DFT results

formula, theory, E − E_start [eV]
"Si: the Si(001) surface with 2 F and 1 Si added, structure ca9579", r2SCAN, -3.84
"HfO2: monoclinic HfO2 with 1 O and 4 H added, in charge state +2, structure b46388", r2SCAN, -0.24
"GaN: GaN with 1 C, 1 Mg and 1 H added, and 1 Ga and 1 N removed, in charge state −1, structure 73acf5", PBEsol, -1.64
"TiN: the TiN(001) surface with 1 C, 1 O and 2 H added, and 1 Ti removed, structure e1f9be", r2SCAN, -1.39
"SiC: 4H-SiC with 1 C and 1 N added, and 2 Si removed, structure bcf83d", r2SCAN, -0.75
"SiO2: α-quartz with 1 O and 1 P added, and 1 Si removed, in charge state +1, structure b118a6", PBEsol, -0.27
"Ru: the Ru(0001) surface with 3 N and 3 H added, and 1 Ru removed, structure 9bd6d5", PBEsol, -1.38
"BN: monolayer hexagonal BN with 2 B removed, structure 94dbba", PBEsol, -1.85